Computed values

Formula, Space group, Functional, Arithmetic mean of the Voigt and Reuss shear moduli [GPa], Hill Young's modulus EH [GPa], C11 [GPa], C12 [GPa], C13 [GPa]
Li2SrMgP2O8, #147, DFT-PBE, 52.81, 132.3, 167.3, 60.74, 51.60